First-principles data

We ran PBE0-D3(BJ) on the gas-phase reaction [WOCl4]2 → 2 WOCl4 (remark: not checked against measurements) and found that its enthalpy change of dissociation at 298 K is 39.1 kJ mol⁻¹ and its ΔS_rxn at 298 K and 1 bar is 179 J/(mol K).
We ran r2SCAN+rVV10 on Ta(NMe2)5 adsorbed on Ru(0001), with a quarter layer of O in hcp hollows (2×2) (coverage 0.99 per nm², intact) (remark: not checked against measurements) and found that its Ead (negative values indicate attraction to the surface) is -2.07 eV.
We ran DFT (LDA) on an antiparallel bilayer of PtSe2 sliding from AbC AcB to AbC BaC stacking (under a vertical pressure of 1 GPa, sites lettered from the bottom, anions in capitals) (remark: not checked against measurements) and found that its shear domain wall energy γDW from the Frenkel-Kontorova model is 1.168 eV/nm, its FK-model line energy of a tensile stacking boundary is 1.942 eV/nm and its tensile DW width (FK model) is 3.63 nm.
We ran HSE06 on r2SCAN geometries on a Ga atom (bonded to 4 O; 3.25 Å from the defect) at interstitial H (charge -1; as a hydroxyl; nearest metals Ga at 2.5 Å, Ga at 2.5 Å, Zn at 2.9 Å, Ga at 3.0 Å and Ga at 3.2 Å) in amorphous Ga-Zn oxide (Ga:Zn = 2:1) (remark: such values missed their lab check; a learned potential made the glass; metals trap two of the electrons, and in HSE06 such forms are almost never as stable as charge +1; includes a lasting rearrangement of the glass) and found that its ⁷¹Ga quadrupole coupling constant (C_Q) is 19.5 MHz.
When the reaction Hf(NMe2)4 → C8H23HfN4* + H* (by C-H scission; Hf(NMe2)4 = tetrakis(dimethylamido)hafnium) at a full inhibitor layer of methoxytrimethylsilane (bound by SiMe3(OMe) → SiC4H11O* + ½ H2; 2.7 per nm²) on clean W(110) (surface cell area 1.48 nm², p = 10 Pa) is calculated with transition-state theory on rev-vdW-DF2//r2SCAN+rVV10 (remark: not checked against measurements; an unconfirmed saddle; assumes that the H is carried off; with estimated vibrations), the log10(net TOF / s⁻¹) at 150 °C, without competing reactions is -16.1, the log10(net TOF / s⁻¹) at 250 °C, without competing reactions is -14.3 and the log10(net TOF / s⁻¹) at 350 °C, without competing reactions is -13.1.
When the C + Ru system (two neutral atoms in free space) (most stable electronic state found, E = 0 for the dissociated atoms) is calculated with scalar-relativistic CCSD(T) (remark: not checked against measurements), the interaction energy at a separation of 0.45 Å is 737.0 eV, the interaction energy at a separation of 0.5 Å is 545.8 eV, the interaction energy at a separation of 0.6 Å is 310.6 eV, the interaction energy at a separation of 0.7 Å is 176.6 eV, the interaction energy at a separation of 0.8 Å is 96.78 eV and the interaction energy at a separation of 0.9 Å is 51.11 eV.
When the vacancy left by removing one Pd atom from the Pd/Si-terminated (10-10) surface of Fe2P-type Pd2Si (ideal bulk truncation, energetically most favorable termination) is calculated with DFT-r2SCAN (remark: not checked against measurements; the crystal distorts easily, so it may depend on the cell), the TS imaginary frequency, magnitude, [001] direction is 1.9 THz.
When a C atom (in C4H12NSi; bonded to 3 H and Si; one of 2 alike) of reacted SiMe2(NMe2)2 (split into C4H12NSi (on Al and N) and C2H6N (on Al)) on AlN(10-10) (clean surface) (adsorbed at an areal density of 1.08/nm²) is calculated with PBEsol ΔSCF on r2SCAN+rVV10 geometries (remark: its lab check passed, but had no case like this; other products may be lower), the C 1s binding energy (referenced to the vacuum level of the adsorbate-free surface, calibrated to one measured line) is 289.05 eV.